Crystal	System	Method	Mean Al-Ru bond length between added atoms and the substrate [Å]	Mean Ni-Ru bond length between added atoms and the substrate [Å]
Al-terminated CsCl-type NiAl(100) with one adsorbed Ru atom per cell	131 Å² surface cell	DFT (r2SCAN)	2.42	2.97